Calculated properties

Crystal & Space group & System & Theory & Remark & Near-Fermi-level density of states (DOS, window half-width ≈ 0.4 eV) [states/eV per atom] \\
\hline
Pt3In2 & P63/mmc & - & LDA & doubtful & 0.207 \\
Ge$_{8}$Si$_{7}$C & Cm, monoclinic & at 4 gigapascals & LDA & - & 0.080 \\